Computed values

a free-standing (001) film of 6 cation layers cut from tetragonal (P42/nmc) HfO2 (indexed on a 3.6 × 3.6 × 5.2 Å cell, with 1 HF taken up on each face per 25 Å² cell) was studied in r2SCAN+rVV10 (remark: not checked against measurements; the film left that phase as it relaxed, and what it became depends on the search; sensitive to the arrangement of H), where its mean bond length of OH bound to 2 cations (at the face with the lower vacuum level) equals 2.14 Å and its mean Bader charge of OH bound to 2 cations (at the face with the lower vacuum level) equals -0.65 e.
Within r2SCAN+rVV10, an unsupported (010) nanosheet comprising 6 cationic layers of m-ZrO$_{2}$ (P21/c) (HF adsorbed on both faces, 1 per 27 Å² on each) (remark: not checked against measurements) is found to have a mean bond length of OH bound to 2 cations (at the surface) of 2.17 Å and a mean Bader charge of OH bound to 2 cations (at the surface) of -0.68 e.
Within r2SCAN+rVV10, a polar o-phase (Pca21) Hf$_{0.5}$Zr$_{0.5}$O$_{2}$ (001) film with 12 layers of metal ions and vacuum on both sides (polar axis along c, alternating Hf and Zr planes, 2 H$_{2}$O adsorbed on each surface and 1 H⁺ transferred from the positive to the negative surface per 26 Å² cell) (remark: not checked against measurements) is found to have a mean bond length of OH bound to 2 cations (at the polarization's negative face) of 2.19 Å, a mean Bader charge of OH bound to 2 cations (at the polarization's negative face) of -0.69 e, a mean bond length of H2O bound to 1 cation (at the polarization's negative face) of 2.28 Å and a mean Bader charge of H2O bound to 1 cation (at the polarization's negative face) of -0.02 e.
a free-standing (01-11) film of 6 cation layers cut from hexagonal (P-3m1) La2O3 (indexing cell 3.9 × 3.9 × 6.1 Å, surface cell 2×1, HF coverage per face: 5 per 55 Å²) was studied in r2SCAN+rVV10 (remark: not checked against measurements), where its mean bond length of OH bound to 2 cations (at the surface) equals 2.44 Å, its mean Bader charge of OH bound to 2 cations (at the surface) equals -0.72 e, its mean bond length of OH bound to 3 cations (at the surface) equals 2.46 Å, its mean Bader charge of OH bound to 3 cations (at the surface) equals -0.71 e, its mean bond length of OH bound to 5 cations (at the surface) equals 2.73 Å and its mean Bader charge of OH bound to 5 cations (at the surface) equals -0.77 e.
Within r2SCAN+rVV10, free-standing Al$_{2}$O$_{3}$(001) (θ parent phase, C2/m, thickness of 6 cation layers) (indexing cell 11.8 × 2.9 × 5.6 Å, surface cell 2×1, NH$_{3}$ coverage per face: 2 per 34 Å²) (remark: not checked against measurements) is found to have a mean bond length of OH bound to 2 cations (at the surface) of 1.85 Å and a mean Bader charge of OH bound to 2 cations (at the surface) of -0.89 e.
Within r2SCAN+rVV10, an unsupported (001) thin film of β-phase (C2/m) Ga$_{2}$O$_{3}$ with a thickness of 6 cation layers (indexing cell 12.2 × 3.0 × 5.8 Å, surface cell 2×1, H$_{2}$O coverage per face: 5 per 37 Å²) (remark: not checked against measurements) is found to have a mean bond length of OH bound to 2 cations (at the surface) of 1.94 Å, a mean Bader charge of OH bound to 2 cations (at the surface) of -0.66 e and a mean Bader charge of H2O bound to no cations (at the surface) of 0.01 e.
Within r2SCAN+rVV10, an unsupported ultrathin film of rutile-phase GeO$_{2}$ (P42/mnm) consisting of 6 cation planes parallel to (101) (2×1 in-plane cell, uptake of 2 HCl per face per 46 Å²) (remark: not checked against measurements) is found to have a mean bond length of OH bound to 2 cations (at the surface) of 1.90 Å and a mean Bader charge of OH bound to 2 cations (at the surface) of -0.63 e.